Computed values

According to DFT-PBE, the (101) surface of B2OPd2 (space group I4/mmm, tetragonal) has a surface energy σ of 1.0 J/m².

According to r2SCAN+rVV10, PbGeS2 (space group P1) has a formation energy from the elements of -0.5 eV per atom.